Simulation summary

Calculations on CaMg3Hf4Co6 in Pm with r²SCAN yield a mean distance from the Ca site to its 13 nearest neighbours of 2.958 Å.